Simulation summary

Crystal & Space group & Case & Theory & Remark & Result \\
\hline
La$_{4}$PSb$_{2}$As & Cmmm & - & HSE & doubtful: it includes the strain energy of another functional's geometry & enthalpy of mixing ΔH$_{mix}$ from the Cmmm end members La$_{4}$PAs$_{3}$ and La$_{4}$PSb$_{3}$ 45.74 meV atom⁻¹ \\
InBiO$_{4}$ & P2/c & chlorine substitutional on oxygen (ClO) (next to 2 Bi and 1 In), 1 of 16 replaced & r²SCAN+rVV10 & - & ΔE$_{sub}$ 1.65 eV \\